First-principles data

PBEsol run on SrCaZn2Si2 in P-3m1, neutral Ca vacancy, 24-atom cell finished: N(E) within ~0.4 eV of E_F = 0.386 states/eV per atom
PBEsol run on TiRhCo4 in #216, Mg_Ti, 1 in 4 (remark: doubtful) finished: N(E) within ~0.4 eV of E_F = 1.232 states/eV per atom, spin polarization near the Fermi level = -57.91 %, net μ_spin per cell = 25.54 Bohr magnetons, max. atomic spin moment m_s = 1.605 Bohr magnetons
HSE06 run on MgZnGa6 in #123, V_Ga (q = 0) (next to 8 Ga and 4 Mg), 32-atom cell finished: N(E) within ~0.4 eV of E_F = 0.340 states/eV per atom
r2SCAN+D3(BJ) run on SrPdZnGa2 in I-4m2 finished: N(E) within ~0.4 eV of E_F = 0.455 states/eV per atom
r2SCAN run on IrAgCu2Al4 in #156, O_i (q = 0), 32-atom cell finished: N(E) within ~0.4 eV of E_F = 0.251 states/eV per atom
PBEsol run on Fe5CoSi2 in #115, Pt_Co, 1 in 4 finished: N(E) within ~0.4 eV of E_F = 0.674 states/eV per atom, spin polarization near the Fermi level = 14.47 %, net μ_spin per cell = 37.21 Bohr magnetons, max. atomic spin moment m_s = 2.599 Bohr magnetons
r2SCAN run on CrPt6Ga in #123 finished: N(E) within ~0.4 eV of E_F = 0.887 states/eV per atom, spin polarization near the Fermi level = 39.26 %, max. atomic spin moment m_s = 3.226 Bohr magnetons
HSE06 run on MgHfPtZn in #216, Al_Pt, 25% Al finished: N(E) within ~0.4 eV of E_F = 0.263 states/eV per atom